Simulation summary

PBE0-1/3 run on Bi₂Cl₂I₃Br in P1, #1 finished: theoretical band gap = 4.2 eV
DFT-PBEsol run on Ta4Ru3Al in P4/mmm finished: bulk modulus = 214 GPa